DFT results

| crystal | space group | method | result |
|---|---|---|---|
| orthorhombic CaSr₂Sb₂ | Cmc2₁, no. 36 | r²SCAN | lowest optical-branch frequency at the BZ center (negative for an imaginary mode) 55.18 1/cm; lattice thermal conductivity at 300 K, averaged over x, y and z 1.123 W/mK; average lattice thermal conductivity of the isotopically pure crystal at 300 K 1.128 W/mK |
| orthorhombic InScMgSi | Pmmm, no. 47 | GGA-PBEsol | lowest optical-branch frequency at the BZ center (negative for an imaginary mode) 128.6 1/cm; electron-phonon coupling constant λ 0.543; electronic mean free path at T = 300 K 6.377 nm |